Computed values

Task: estimate the r2SCAN result for Au2CuCa5 [No. 55].
Answer: ⟨q_Bader⟩(Ca) 1.29 e, ⟨q_Bader⟩(Cu) -2.19 e and ⟨q_Bader⟩(Au) -2.12 e

Task: estimate the r²SCAN+rVV10 result for P [No. 53].
Answer: ⟨q_Bader⟩(P) 0.00 e

Q: What does r²SCAN+rVV10 give for C10H10Cl4I2N2O2U [C2/m]?
A: The ⟨q_Bader⟩(Cl) is -0.67 e.

Task: estimate the r²SCAN+rVV10 result for C12H12Cl2N2O4S [P-1].
Answer: ⟨q_Bader⟩(C) 0.07 e, ⟨q_Bader⟩(H) 0.31 e, ⟨q_Bader⟩(O) -1.42 e, ⟨q_Bader⟩(N) -1.22 e, ⟨q_Bader⟩(S) 4.05 e and ⟨q_Bader⟩(Cl) -0.21 e

Task: estimate the r2SCAN result for GaIn3Ca [No. 12].
Answer: ⟨q_Bader⟩(Ca) 1.35 e, ⟨q_Bader⟩(In) -0.29 e and ⟨q_Bader⟩(Ga) -0.49 e

Q: What does r²SCAN+rVV10 give for Ag5AcBa2Se6 [No. 12]?
A: The ⟨q_Bader⟩(Ag) is 0.24 e, the ⟨q_Bader⟩(Ba) is 1.46 e, the ⟨q_Bader⟩(Ac) is 1.96 e and the ⟨q_Bader⟩(Se) is -1.01 e.

Q: What does r²SCAN+rVV10 give for SnBaRb2Te4 [No. 121]?
A: The ⟨q_Bader⟩(Rb) is 0.77 e, the ⟨q_Bader⟩(Ba) is 1.42 e, the ⟨q_Bader⟩(Sn) is 0.76 e and the ⟨q_Bader⟩(Te) is -0.93 e.

Q: What does r2SCAN give for PdTaHf2 [No. 123]?
A: The ⟨q_Bader⟩(Hf) is 1.09 e, the ⟨q_Bader⟩(Ta) is -0.76 e and the ⟨q_Bader⟩(Pd) is -1.42 e.

Q: What does r²SCAN+rVV10 give for LiKTe [No. 129]?
A: The ⟨q_Bader⟩(K) is 0.78 e, the ⟨q_Bader⟩(Li) is 0.88 e and the ⟨q_Bader⟩(Te) is -1.65 e.

Q: What does r2SCAN give for La2Pd2O5 [P42/m]?
A: The ⟨q_Bader⟩(La) is 2.12 e, the ⟨q_Bader⟩(Pd) is 0.78 e and the ⟨q_Bader⟩(O) is -1.16 e.

Q: What does r2SCAN give for α-WB?
A: The ⟨q_Bader⟩(W) is 0.82 e and the ⟨q_Bader⟩(B) is -0.82 e.

Task: estimate the r2SCAN result for Al8Mn4Eu [No. 139].
Answer: ⟨q_Bader⟩(Eu) 1.17 e, ⟨q_Bader⟩(Mn) -0.80 e and ⟨q_Bader⟩(Al) 0.25 e

Q: What does r2SCAN give for CuRh8Y3 [No. 160]?
A: The ⟨q_Bader⟩(Y) is 1.72 e, the ⟨q_Bader⟩(Rh) is -0.66 e and the ⟨q_Bader⟩(Cu) is 0.09 e.

Task: estimate the r²SCAN+rVV10 result for C10H11MnO3 [P21/m].
Answer: ⟨q_Bader⟩(Mn) 1.04 e, ⟨q_Bader⟩(H) 0.05 e, ⟨q_Bader⟩(C) 0.21 e and ⟨q_Bader⟩(O) -1.22 e

Q: What does r2SCAN give for Cd2Na3SbS6 [No. 12]?
A: The ⟨q_Bader⟩(Na) is 0.86 e, the ⟨q_Bader⟩(Cd) is 1.02 e, the ⟨q_Bader⟩(Sb) is 1.77 e and the ⟨q_Bader⟩(S) is -1.07 e.

Task: estimate the r²SCAN+rVV10 result for C18H26CuN4O4S2 [No. 2].
Answer: ⟨q_Bader⟩(N) -1.31 e, ⟨q_Bader⟩(H) 0.10 e, ⟨q_Bader⟩(Cu) 1.13 e, ⟨q_Bader⟩(C) 0.04 e, ⟨q_Bader⟩(O) -1.40 e and ⟨q_Bader⟩(S) 3.25 e